First-principles data

r²SCAN run on L21 CeCu2In (remark: the magnetic order is undecided) finished: net magnetic moment μ = 0.22 μ_B/atom